Calculated properties

## adsorbed HCHO on alpha-cristobalite SiO2(101), 4.9 single SiOH/nm², coverage 0.61 per nm², reacted: CH3O2 (with OH from the surface, on Si)
RPBE-D3//r2SCAN+rVV10 results
remark: the same calculation in r2SCAN+rVV10 missed its lab check; other products may be lower
energy of reactive adsorption from the gas phase, negative for exothermic adsorption: -0.71 eV

## CO adsorbed on silicon (100)-(2×1) with one OH and one H on every dimer, the OH groups lined up on the same side of the row, coverage 0.85 per nm², reacted: its C on 2 Si, inserted into a surface bond, and in the surface 1 Si-Si bond opened
ωB97M-V//r2SCAN+rVV10 results
remark: not checked against measurements; other products may be lower
energy of reactive adsorption from the gas phase, negative for exothermic adsorption: -0.10 eV

## CH2 adsorbed on amorphous HfO2 with 6.7 OH per nm², coverage 0.84 per nm², reacted: CH3 (with H from the surface, on O)
HSE06-D3//r2SCAN+rVV10 results
remark: not checked against measurements; one small patch, and a learned potential made the glass; other products may be lower
energy of reactive adsorption from the gas phase, negative for exothermic adsorption: -4.05 eV